hexagonal CsMgCl3 [P63/mmc], (11-20) surface, 14.9 Å film by AM05 (remark: doubtful: it includes the strain energy of another functional's geometry) -> surface energy per unit area 0.14 J/m²
IrCo4 [C2/m], (100) facet, 7.3 Å film by SevenNet-l3i5 (machine-learned potential) -> surface energy per unit area 2.50 J/m²
rock-salt yttrium arsenide [Fm-3m], (001) facet, 8.7 Å film by PBE -> surface energy per unit area 0.66 J/m²
Si2CGe [Cm], (010) facet, 5.1 Å film by LDA (remark: doubtful: it includes the strain energy of another functional's geometry) -> surface energy per unit area 1.42 J/m²
TiNbN2 [P-6m2], (11-20) facet, 8.9 Å film by MACE-MPA-0 (machine-learned potential) -> surface energy per unit area 2.31 J/m²
cobalt (Co) [Fm-3m], (001) facet, 5.2 Å film by LDA (remark: doubtful: it includes the strain energy of another functional's geometry) -> surface energy per unit area 3.30 J/m² [measured: Co (Fm-3m): mean surface energy 1.95 J/m² (solid at melting point)]
β-lithium gallium oxide, (100) facet, 13.5 Å film by PW91 (remark: doubtful: it includes the strain energy of another functional's geometry) -> surface energy per unit area 1.39 J/m²
titanium monosilicide (TiSi) [Cmmm], (100) facet, 5.5 Å film by PET-OMat-S (machine-learned potential) -> surface energy per unit area 1.56 J/m²
rock-salt hafnium monocarbide [Fm-3m], (001) facet, 9.2 Å film by PBEsol -> surface energy per unit area 1.99 J/m² [measured: HfC (phase not stated): mean surface energy 2.13 J/m² (1723 K, multiphase equilibrium)]
KSnAs [P63mc], (10-10) facet, 7.1 Å film by LDA (remark: doubtful: it includes the strain energy of another functional's geometry) -> surface energy per unit area 0.65 J/m²
Hf2CO [R-3m], (10-10) facet, 5.6 Å film by LDA (remark: doubtful: it includes the strain energy of another functional's geometry) -> surface energy per unit area 2.93 J/m²
CsGaS2-mC16, (001) facet, 5.5 Å film by PBE+D3 (remark: doubtful: it includes the strain energy of another functional's geometry) -> surface energy per unit area 0.45 J/m²
TiGeSi [P2/c], (001) facet, 6.5 Å film by MACE-MPA-0 (machine-learned potential) -> surface energy per unit area 1.53 J/m²
Cd2HgTe3 [I-4m2], (100) surface, 9.4 Å film by WC (remark: doubtful: it includes the strain energy of another functional's geometry) -> surface energy per unit area 0.22 J/m²
hcp Hf [P63/mmc], (10-10) surface, 16.4 Å film by PBEsol -> surface energy per unit area 2.03 J/m²
CdHgTe2 [P3m1], (11-20) surface, 9.2 Å film by PET-OMat-S (machine-learned potential) -> surface energy per unit area 0.11 J/m²
alpha-sodium trioxovanadate(V), (001) facet, 8.4 Å film by PBE -> surface energy per unit area 0.35 J/m²
VMo3 [Cmmm], (010) facet, 6.6 Å film by PET-OMAD-S (machine-learned potential) -> surface energy per unit area 3.01 J/m²
potassium hexafluoroarsenate (KAsF6) [R-3], (11-20) facet, 3.7 Å film by PBEsol -> surface energy per unit area 0.07 J/m²
InGaAlP3 [P3m1], (11-20) facet, 5.9 Å film by PBE (remark: doubtful: it includes the strain energy of another functional's geometry) -> surface energy per unit area 0.74 J/m²
layered hexagonal aluminum nitride [P63/mmc], (0001) facet, 14.6 Å film by PET-OMat-S (machine-learned potential) -> surface energy per unit area 0.75 J/m²
InAuNiSn [P3m1], (11-20) facet, 8.4 Å film by vdW-DF2 (remark: doubtful: it includes the strain energy of another functional's geometry) -> surface energy per unit area 0.63 J/m²
Cu2Sb-type manganese aluminum germanide, (001) facet, 5.8 Å film by PBE (remark: doubtful: it includes the strain energy of another functional's geometry) -> surface energy per unit area 1.21 J/m²
gallium(III) phosphide (GaP), (110) facet, 7.8 Å film by r2SCAN (remark: doubtful: it includes the strain energy of another functional's geometry) -> surface energy per unit area 0.89 J/m² [measured: surface energy 0.94 J/m² ((110) face, fracture energy, fracture experiments)]